Simulation summary

Formula  System  Method  Remark  Result
reaction Sc(Cp)* → Sc(cyclo[CCHCHCHCH])* + H* on Al/Sc-terminated Al3Sc(111)  -  harmonic transition-state theory on rev-vdW-DF2  this method missed its lab check on barriers  log10 of the forward rate coefficient in s⁻¹ at 200 °C 2.2; log10 of the forward rate coefficient in s⁻¹ at 300 °C 4.0; log10 of the forward rate coefficient in s⁻¹ at 400 °C 5.3; log10 of the reverse rate constant in s⁻¹ at 300 °C, per site at unit coverages 4.8
reaction Ir(C2H4)2(acac)(g) + 35/4 O2(g) → Ir(s) + 7 CO2(g) + 2 CO(g) + 4 H2(g) + 7/2 H2O(g)  acac: acetylacetonate  ωB97M(2) with measured sublimation enthalpies  the same calculation in ωB97M-V missed its lab check  reaction enthalpy at 298 K -35.78 eV
4H-SiC(0001), with one OH on each top Si atom  band of the antisymmetric C-H stretch of CH3 bonded to Si (6 modes per cell) at the reacting site after the step O-H* + SiMe3(NMe2) → O-SiMe3* + HNMe2, 1.0 nm² cell  GGA-PBEsol  an idealized termination; the product may have lower forms  harmonic vibrational frequency (intensity-weighted average) 3043 1/cm
reaction NH2* + NH* → NH3* + N* on N-terminated ε-TaN(10-11)  -  rev-vdW-DF2  -  length of the breaking N-H bond in the transition state 1.34 Å; dTS(N-H), forming bond 1.34 Å; absolute value of the transition-state imaginary frequency, frozen slab 1426 1/cm; net QTAIM charge on the adsorbate in the transition state -1.46 e; ΔZPE‡ (forward) -0.12 eV
brookite TiO2 supercell of 16 formula units with 2 Ti replaced by Bi and 1 O removed  energetically preferred among sampled configurations, mechanically free  LDA  the same calculation in r2SCAN+rVV10 missed its lab check; the rutile cell can't hold a distortion that may lower it; these methods wrongly put other TiO2 phases below rutile; the brookite cell's phonons weren't tested  total energy with respect to the rutile phase -58.7 meV per formula unit
gas-phase electron-impact dissociative ionization e + SnCl3(OAc) → SnCl3⁺ + OAc + 2e  -  r2SCAN-D4//ωB97X-D3(BJ)  not checked against measurements  thermochemical threshold Eth(0 K) 12.03 eV
amorphous InGaZnO4 of low density (5.53 g/cm³)  O atom (bonded to 1 In and 2 Ga at 1.85 to 2.15 Å), defect-free, quenched sample 3  LAK on r2SCAN geometries  such values missed their lab check; a learned potential made the glass  C_Q(¹⁷O) 5.06 MHz
amorphous In-Ga-Zn oxide (In:Ga:Zn = 1:1:2)  O atom (of a hydroxyl; neighbours In at 2.12 Å (which has 5 O), In at 2.17 Å (5 O); H at 0.981 Å; 0.98 Å from the defect) at interstitial H (charge -1; as a hydroxyl; nearest metals In at 2.5 Å, In at 2.6 Å, In at 2.8 Å, Zn at 2.8 Å and Ga at 3.0 Å)  r2SCAN ΔSCF  a learned potential made the glass; metals trap two of the electrons, and in HSE06 such forms are almost never as stable as charge +1; includes a lasting rearrangement of the glass; without the cell's charged background, about 0.2 eV higher per unit of positive charge  XPS chemical shift ΔEb of the O 1s level relative to its mean in the defect-free film 1.00 eV
bare monoclinic WO3(001)  ordered monolayer of the thiol C12H26S (R-SH → RS* + H*, R = dodecyl, H* on a surface anion)  optB88-vdW on rev-vdW-DF2 geometries  not checked against measurements; a small difference, which magnifies errors; at one density or more, protons moved, so the layer isn't quite the equation's product  differential reaction energy per molecule from 1.84 to 3.69 molecules/nm² (negative = favorable) -2.5 eV
NEt3 adsorbed on bare α-MoO3(010)  coverage 0.77 per nm², intact  HSE06-D3//r2SCAN+rVV10  the program warned about an electronic state; the gap nearly closes, so it's sensitive to the cell and method  E_ads (negative for stable adsorption) -0.43 eV
thermal-mode ALD Mo on Mo(110) (precursor: Mo(C6H6)(CO)3, co-reactant: HCOOH)  doses: 10 Pa for 2 s then 100 Pa for 10 s, with 5 s purges  a mean-field microkinetic model on optB88-vdW//rev-vdW-DF2 (worse than guessing on published processes)  this model missed its lab check; the model has no sink for the precursor's carbon, so any that stays limits growth; saturation is unsure, as dense layers rebuild the surface; no growth of Mo, with solid MoO2 favoured; that may be false, as this functional puts deposition too far uphill; the lack of growth may be false, as a ligand can't leave in the model  net Mo gain per ALD cycle at a substrate temperature of 100 °C 0.00 atoms/nm²
H-covered Si(001)-2×1  reaction SnCl4(g) + H* → SnCl3* + HCl(g) (exchange with a surface group; the two bonds swap partners) at a surface Ge atom next to Ge, 2.36 nm² cell  transition-state theory on rev-vdW-DF2//r2SCAN+rVV10  not checked against measurements; other bonds change too  log10[k(800 °C)/s⁻¹], starting from the adsorbed state 8.9; log10[k(1000 °C)/s⁻¹], starting from the adsorbed state 9.5